Computed values

MoNbTa2Se8 [Pmm2] / r2SCAN+rVV10 / volumetric mass density: 7.425 g/cm3 / mean nearest-neighbour (NN) spacing: 2.571 angstrom / length of lattice vector a: 3.423 angstrom / lattice parameter b: 12.99 angstrom / unit-cell parameter c: 5.949 angstrom / average distance from the Mo site to its 6 nearest neighbors: 2.558 angstrom
VY3O6 [R3] / r²SCAN / volumetric mass density: 5.202 g/cm3 / mean nearest-neighbour (NN) spacing: 2.106 angstrom / length of lattice vector a: 5.611 angstrom / unit-cell parameter c: 14.53 angstrom / average distance from the V site to its 6 nearest neighbors: 2.058 angstrom
CaAuP [I-4m2] / GGA-PBEsol / volumetric mass density: 7.148 g/cm3 / mean nearest-neighbour (NN) spacing: 2.602 angstrom / length of lattice vector a: 4.117 angstrom / unit-cell parameter c: 14.69 angstrom / average distance from the Ca site to its 12 nearest neighbors: 3.173 angstrom
MgZrPd2 [I-4m2] / r²SCAN / volumetric mass density: 7.760 g/cm3 / mean nearest-neighbour (NN) spacing: 2.818 angstrom / length of lattice vector a: 6.546 angstrom / unit-cell parameter c: 13.12 angstrom
HfPtS2Se2 [Cm] / rVV10 / volumetric mass density: 7.294 g/cm3 / mean nearest-neighbour (NN) spacing: 2.502 angstrom / length of lattice vector a: 12.92 angstrom / lattice parameter b: 3.703 angstrom / unit-cell parameter c: 6.147 angstrom / ∠(a, c) of the conventional cell: 112.7 °
Rh2Pd7 [Fmmm] / GGA-PBEsol / volumetric mass density: 12.22 g/cm3 / mean nearest-neighbour (NN) spacing: 2.689 angstrom / length of lattice vector a: 3.853 angstrom / lattice parameter b: 11.58 angstrom / unit-cell parameter c: 11.59 angstrom / average distance from the Pd site to its 12 nearest neighbors: 2.732 angstrom
Al15La3Ge5O37 [Cc] / HSE / volumetric mass density: 4.786 g/cm3 / mean nearest-neighbour (NN) spacing: 1.810 angstrom / length of lattice vector a: 22.62 angstrom / lattice parameter b: 11.17 angstrom / unit-cell parameter c: 9.837 angstrom / ∠(a, c) of the conventional cell: 97.22 °
CuCoWNb [Pmm2] / r²SCAN / volumetric mass density: 12.12 g/cm3 / mean nearest-neighbour (NN) spacing: 2.617 angstrom / length of lattice vector a: 2.681 angstrom / lattice parameter b: 4.362 angstrom / unit-cell parameter c: 4.679 angstrom / average distance from the Co site to its 12 nearest neighbors: 2.676 angstrom
CuScTe2 [R-3m] / r²SCAN / volumetric mass density: 6.210 g/cm3 / mean nearest-neighbour (NN) spacing: 2.876 angstrom / length of lattice vector a: 4.107 angstrom / unit-cell parameter c: 19.98 angstrom / average distance from the Cu site to its 6 nearest neighbors: 2.853 angstrom
Al5Pt2Ta [I4/mmm] / r²SCAN / volumetric mass density: 9.580 g/cm3 / mean nearest-neighbour (NN) spacing: 2.597 angstrom / length of lattice vector a: 3.935 angstrom / unit-cell parameter c: 15.81 angstrom / average distance from the Pt site to its 12 nearest neighbors: 2.754 angstrom
Au4Mo [C2/m] / GGA-PBEsol / volumetric mass density: 17.62 g/cm3 / mean nearest-neighbour (NN) spacing: 2.821 angstrom / length of lattice vector a: 9.014 angstrom / lattice parameter b: 4.088 angstrom / unit-cell parameter c: 6.359 angstrom / ∠(a, c) of the conventional cell: 134.7 °
ZnBa2SeO6 [Fm-3m], -1.2% [001] uniaxial strain / r²SCAN / volumetric mass density: 6.742 g/cm3 / mean nearest-neighbour (NN) spacing: 2.060 angstrom / shortest O–neighbor distance in the first coordination shell: 1.835 angstrom / longest O–X distance (X = first-shell neighbor): 1.846 angstrom / mean transverse strain ε_trans: 0.547 %
RhNi4La2B4 [Fmmm] / GGA-PBEsol / volumetric mass density: 7.939 g/cm3 / mean nearest-neighbour (NN) spacing: 2.189 angstrom / length of lattice vector a: 5.120 angstrom / lattice parameter b: 10.04 angstrom / unit-cell parameter c: 10.72 angstrom / average distance from the Ni site to its 4 nearest neighbors: 2.029 angstrom
ZnPb5Se5Te [P3] / r²SCAN / volumetric mass density: 6.403 g/cm3 / mean nearest-neighbour (NN) spacing: 2.775 angstrom / length of lattice vector a: 8.834 angstrom / unit-cell parameter c: 6.232 angstrom / average distance from the Pb site to its 4 nearest neighbors: 3.029 angstrom
Zn13Ni [C2/m] / GGA-PBEsol / volumetric mass density: 7.874 g/cm3 / mean nearest-neighbour (NN) spacing: 2.511 angstrom / length of lattice vector a: 10.60 angstrom / lattice parameter b: 7.388 angstrom / unit-cell parameter c: 4.984 angstrom / ∠(a, c) of the conventional cell: 100.9 °
ZnCu2Pt2 [R-3m] / r²SCAN / volumetric mass density: 14.22 g/cm3 / mean nearest-neighbour (NN) spacing: 2.591 angstrom / length of lattice vector a: 2.700 angstrom / unit-cell parameter c: 32.33 angstrom / average distance from the Zn site to its 12 nearest neighbors: 2.629 angstrom